Bi1 Ca1 I1 Mg1 in #166; mBEEF; orientationally averaged effective hole mass (harmonic average): 0.330 m_0
Hg2 S1 Te3 Zn2 in #6; mBJ; orientationally averaged effective hole mass (harmonic average): 0.205 m_0
N4 Nb3 O4 Ta1 in #8; DFT (PBEsol) (remark: doubtful); orientationally averaged effective hole mass (harmonic average): 1.226 m_0
Mg4ZnS2SeTe2 in Cm; DFT (PBEsol) (remark: doubtful); orientationally averaged effective hole mass (harmonic average): 0.634 m_0